Compound, Case, Functional, Remark, Co 2p3/2 core-level shift with respect to the substrate line [eV]
clean Co(0001), "surface Co atom (bonded to 9 Co, and to C and O of the adsorbate; 0.1 Å above the adsorbate-free surface's top heavy atom) beside intact adsorbed butanal, surface concentration Γ = 1.19 nm⁻²", RPBE ΔSCF on r2SCAN+rVV10 geometries, "its lab check passed, but had no case like this; about the mean of a spin-split line", 0.00